DFT results

Crystal; Symmetry; System; Method; Remark; Result; experimental value
InAl5SbAs5; Pmm2; -; SevenNet-l3i5+D3(BJ) (machine-learned potential); -; Debye temperature derived from elastic moduli 285.7 K; -
Zn3CuO; Pm-3m; -; HSE06; -; theoretical bandgap 0.00 eV; -
Ca3CrN3; Cmcm; -; r2SCAN; doubtful: it includes the strain energy of another functional's geometry; formation energy -1.07 eV/atom; -
In2Ge2O7; Fd-3m; (111) in-plane biaxial strain of -1.5%; HSE06; -; "length of lattice vector a 9.686 Å; crystal density 7.122 g/cm3; nearest-neighbor distance averaged over all atoms 1.928 Å; minimum first-shell coordination distance d_min of Ge 1.851 Å; longest center-to-vertex distance in the Ge coordination polyhedron 1.913 Å; out-of-plane strain normal to (111) 1.786 %"; -
SrMg2AgSi; I4mm; -; PBEsol; -; theoretical bandgap 0.00 eV; -
Nb2Ti3V4; P-3m1; -; MS-B86bl; -; DOS near EF (about ±0.2 eV) 1.233 states/eV per atom; -
InCr4NiSe8; F-43m; -; BEEF-vdW; doubtful; magnetic moment 0.78 μB per atom; -
TiHf2VO8; C222; (100) in-plane biaxial strain of +1%; WC; -; theoretical bandgap 0.00 eV; -
La2AlGaO6; R-3; -; SevenNet-0 (machine-learned potential); -; K0 167 GPa; -
TaVNi6; Pmm2; +2.4% biaxial strain in the (010) plane; SOGGA; -; atomic volume 11.6 Å³/atom; -
CsMg2I5; C2; -; GAM; -; formation energy -1.11 eV/atom; -
CsKCa2Sb2; P4mm; on the lattice of CsKCa2Bi2; MVS; -; theoretical Eg (direct) 2.287 eV; -
CdMnOS; Pmmn; spin spiral, turn angle 90°; PBEsol; -; magnetic moment 0.00 μB per atom; -
S; Cmcm; at 6 GPa; HSE06+D3; -; theoretical bandgap 1.23 eV; S (Fddd) at ambient pressure: band gap 2.5 eV
IrPtRh4Ni2Al8; Imm2; -; PET-OMat-S (machine-learned potential); -; atomic volume 13.4 Å³/atom; -
H4MnO2Cl2; C2/m; -3% uniaxial strain along [001]; r2SCAN; "not the ground state; doubtful"; reciprocal of the direction-averaged inverse hole effective mass 1.933 m_e; -